## Ti3Pd4Sb4 (I-42m)
r2SCAN results
gap slope with pressure: 4.5 meV/GPa
theoretical gap slope with log volume: -0.53 eV
theoretical least direct gap slope with log volume: -0.93 eV
hydrostatic bulk modulus: 117 GPa

## YAgSi (P-62m, hexagonal)
r2SCAN results
mean Bader basin volume (Y): 15.6 Å³
mean Bader basin volume (Ag): 21.0 Å³
mean Bader basin volume (Si): 23.4 Å³

## Y₂Ni₃GaSi₄ (P-4m2, tetragonal)
r2SCAN results
electrons per atom (filled shells, Ga 4p): 2.4
band centre from the Fermi level (filled shells, Ga 4p): -4.88 eV
electrons per atom (filled shells, Si 3p): 3.0
band centre from the Fermi level (filled shells, Si 3p): -3.93 eV

## ordered TaGa₁.₅Al₀.₅ (C2/m, monoclinic)
r2SCAN results
elastic constant (C11): 188 GPa
elastic constant (C12): 101 GPa
elastic constant (C13): 80.8 GPa
elastic constant (C22): 169 GPa
elastic constant (C23): 100 GPa
elastic constant (C33): 250 GPa

## LaRhCuSn₂ (P4/nmm, tetragonal)
r2SCAN results
permittivity at 633 nm (ε1): -1.8
permittivity at 633 nm (ε2): 11

## V₂MoZn (Cmmm, orthorhombic)
r2SCAN results
volume: 14.3 Å³ per atom

## TlLaP2Se6 (P21/c)
r2SCAN+rVV10 results
electron density of states mass: 3.7 m_e
effective density of conduction states at 300 K: 1.8e+20 per cm³
distance to the next conduction band: 0.00 eV
hole mass: 1.8 m_e
hole density of states mass: 2.4 m_e
effective density of valence states at 300 K: 9.5e+19 per cm³

## Y₂Zr₃Ga₄ (P2₁/c, monoclinic)
r2SCAN results
net moment: 0.25 μB per atom